Simulation summary

We ran r²SCAN+rVV10 on Cu10Ag12Li12Se3I32 in P2 and found that its E_form is -0.5 eV/atom.

When TaCu7LaBa16Te7O48 in Cmmm is calculated with r2SCAN meta-GGA (remark: the magnetic order is undecided), the maximum local moment m_max is 0.67 μ_B, the spontaneous magnetization is 0.01 T and the E(lowest non-FM order) − E(FM) is -16 meV per magnetic atom.

We ran r²SCAN+rVV10 on ZnCdTe2 (102) in I-42d and found that its specific surface energy is 0.4 J m-2.

When Ba2Ni2GeP in C2/m is calculated with r2SCAN meta-GGA, the E_form is -0.8 eV/atom.